Calculated properties

[PBE+D3(BJ)] In3GaSe2S2 [R3m], -1.5% biaxial strain in the (0001) plane: m_e* = 0.13 mₑ